compound & space group & lab value & theory & result \\
\hline
Ta$_5$Mo$_4$Mn & #123 & - & PBEsol + spin-orbit coupling & ω$_p$ 6.6 eV; rms Fermi velocity √⟨v_F²⟩ 0.74 ×10⁶ m/s; Allen–Dynes logarithmically averaged phonon energy 20 meV; α²F(ω)/ω-weighted RMS phonon energy 22 meV; λ⟨ω²⟩ 110 meV²; energy below which phonons contribute 50% of the EPC constant λ 21 meV \\
Bi2InSe4 & R-3m & - & PBEsol + spin-orbit coupling & ω$_p$ 3.4 eV; rms Fermi velocity √⟨v_F²⟩ 0.38 ×10⁶ m/s; Allen–Dynes logarithmically averaged phonon energy 7.3 meV; α²F(ω)/ω-weighted RMS phonon energy 8.8 meV; λ⟨ω²⟩ 200 meV²; energy below which phonons contribute 50% of the EPC constant λ 7.4 meV \\
MgZn2-type Cu$_2$Cd & - & - & DFT (r2SCAN) & ω$_p$ 7.0 eV; rms Fermi velocity √⟨v_F²⟩ 0.89 ×10⁶ m/s; Allen–Dynes logarithmically averaged phonon energy 12 meV; α²F(ω)/ω-weighted RMS phonon energy 15 meV; λ⟨ω²⟩ 63 meV²; energy below which phonons contribute 50% of the EPC constant λ 12 meV \\
DyCuGe & #186 & - & DFT (r2SCAN) & ω$_p$ 2.2 eV; rms Fermi velocity √⟨v_F²⟩ 0.47 ×10⁶ m/s; spin-summed density of states at the Fermi energy 0.15 per eV per atom; EPC constant λ 0.14; electron-phonon coupling parameter for transport 0.15; phonon energy at which the cumulative transport electron-phonon coupling reaches half its total 15 meV \\
MnPd$_7$Ge$_2$ & #139 & - & DFT-PBEsol & spin-resolved plasma frequency ω$_p$ (each spin) 2.6 eV; density of states at the Fermi level per spin 0.15 per eV per atom; λ$_e$-ph (spin-up and spin-down carriers, each) 0.16; λ$_{tr}$ (each spin) 0.16 \\
Sr2AgAl3 & Cm & - & DFT (r2SCAN) & ω$_p$ 3.5 eV; rms Fermi velocity √⟨v_F²⟩ 0.42 ×10⁶ m/s; Allen–Dynes logarithmically averaged phonon energy 14 meV; α²F(ω)/ω-weighted RMS phonon energy 18 meV; λ⟨ω²⟩ 180 meV²; energy below which phonons contribute 50% of the EPC constant λ 14 meV \\
B2 ScAl & - & - & DFT (r2SCAN) & ω$_p$ 3.7 eV; rms Fermi velocity √⟨v_F²⟩ 0.52 ×10⁶ m/s; spin-summed density of states at the Fermi energy 0.36 per eV per atom; EPC constant λ 0.18; electron-phonon coupling parameter for transport 0.19; phonon energy at which the cumulative transport electron-phonon coupling reaches half its total 22 meV \\
HfAl$_4$C$_4$ & #164 & - & PBEsol + spin-orbit coupling & plasma frequency along the a axis 2.5 eV; ω$_p$ (E ∥ c) 0.33 eV \\
C14 CeOs2 & P63/mmc & - & PBEsol + spin-orbit coupling & ω$_p$ 2.6 eV; rms Fermi velocity √⟨v_F²⟩ 0.20 ×10⁶ m/s; Allen–Dynes logarithmically averaged phonon energy 9.1 meV; α²F(ω)/ω-weighted RMS phonon energy 12 meV; λ⟨ω²⟩ 82 meV²; energy below which phonons contribute 50% of the EPC constant λ 9.9 meV \\
niobium & #66 & Nb (Im-3m): plasma energy 7.91 eV (from infrared Drude fit, optical) & DFT (r2SCAN) & plasma frequency along the a axis 5.8 eV; plasma frequency along the b axis 5.9 eV; ω$_p$ (E ∥ c) 4.1 eV \\
LaSn & Cmcm & - & PBEsol + spin-orbit coupling & plasma frequency along the a axis 1.5 eV; plasma frequency along the b axis 2.5 eV; ω$_p$ (E ∥ c) 4.0 eV \\
Ti2Ge & P-62m & - & DFT (r2SCAN) & ω$_p$ 2.7 eV; rms Fermi velocity √⟨v_F²⟩ 0.29 ×10⁶ m/s; spin-summed density of states at the Fermi energy 0.52 per eV per atom; EPC constant λ 0.23; electron-phonon coupling parameter for transport 0.23; phonon energy at which the cumulative transport electron-phonon coupling reaches half its total 27 meV \\
MgCu$_4$Sn & #216 & - & DFT (r2SCAN) & ω$_p$ 4.3 eV; rms Fermi velocity √⟨v_F²⟩ 0.83 ×10⁶ m/s; Allen–Dynes logarithmically averaged phonon energy 13 meV; α²F(ω)/ω-weighted RMS phonon energy 17 meV; λ⟨ω²⟩ 40 meV²; energy below which phonons contribute 50% of the EPC constant λ 13 meV \\
BaIrCuAl$_5$ & #44 & - & DFT (r2SCAN) & plasma frequency along the a axis 5.5 eV; plasma frequency along the b axis 3.5 eV; ω$_p$ (E ∥ c) 3.8 eV \\
GdNiAl4 & Cmcm & - & DFT-PBEsol & spin-resolved plasma frequency ω$_p$ (each spin) 2.7 eV; density of states at the Fermi level per spin 0.20 per eV per atom; λ$_e$-ph (spin-up and spin-down carriers, each) 0.28; λ$_{tr}$ (each spin) 0.28 \\
SrAu3In3 & Pmmn & - & PBEsol + spin-orbit coupling & plasma frequency along the a axis 5.1 eV; plasma frequency along the b axis 4.1 eV; ω$_p$ (E ∥ c) 3.8 eV \\